First-principles data

- IORb₃ [P6₃/mmc], neutral missing iodine atom (V_I), 30-atom supercell: r²SCAN mean outward NN displacement Δr around the defect 0.009 Å, maximum atomic displacement in the host lattice 0.024 Å
- Zr6RuSn2 [P-62m], neutral Zr-on-Sn antisite, 27-atom cell: r²SCAN mean outward NN displacement Δr around the defect 0.051 Å, maximum atomic displacement in the host lattice 0.144 Å
- Al₄AsN₂P [P3m1], neutral missing nitrogen atom (V_N) (site 2 of 2), 32-atom supercell: r²SCAN mean outward NN displacement Δr around the defect -0.054 Å, maximum atomic displacement in the host lattice 0.531 Å
- Ba₅Ca₅Sr₂ [C2/m], neutral missing strontium atom (V_Sr), 36-atom supercell: r²SCAN mean outward NN displacement Δr around the defect -0.132 Å, maximum atomic displacement in the host lattice 1.439 Å
- ordered In₀.₁₂₅Ga₀.₃₇₅Al₀.₅As [Pm], neutral arsenic antisite on the gallium site (As_Ga) (site 1 of 3), 32-atom supercell: r²SCAN mean outward NN displacement Δr around the defect 0.124 Å, maximum atomic displacement in the host lattice 0.163 Å
- CsB₃H₈ (cesium octahydrotriborate) [Cmcm], neutral missing boron atom (V_B) (5-fold site), 72-atom supercell: PBEsol (remark: doubtful: the result may have an error that comes from the set-up or the analysis) mean outward NN displacement Δr around the defect -0.524 Å
- Ca₃Ni₂Sb₄Zn₂ [P-3m1], neutral missing nickel atom (V_Ni), 33-atom supercell: r²SCAN mean outward NN displacement Δr around the defect 0.013 Å, maximum atomic displacement in the host lattice 0.041 Å
- SiY₃ [Pnma], neutral missing yttrium atom (V_Y) (3-fold site), 32-atom supercell: r²SCAN mean outward NN displacement Δr around the defect 0.049 Å, maximum atomic displacement in the host lattice 0.183 Å
- CN₄Zr₅ [Immm], neutral missing zirconium atom (V_Zr) (site 3 of 3), 30-atom supercell: r²SCAN mean outward NN displacement Δr around the defect 0.114 Å, maximum atomic displacement in the host lattice 0.135 Å
- Ba₃MoO₉Ti₂ [P-3m1], neutral missing barium atom (V_Ba) (site 1 of 2), 30-atom supercell: r²SCAN mean outward NN displacement Δr around the defect 0.015 Å, maximum atomic displacement in the host lattice 0.142 Å
- Ba₂S₄V [P2₁/m], neutral missing sulfur atom (Va_S) (site 2 of 3), 28-atom supercell: r²SCAN mean outward NN displacement Δr around the defect 0.194 Å, maximum atomic displacement in the host lattice 0.299 Å
- MgZn2Te3 [Cmc21], neutral Mg vacancy, 24-atom cell: r²SCAN mean outward NN displacement Δr around the defect -0.134 Å, maximum atomic displacement in the host lattice 0.195 Å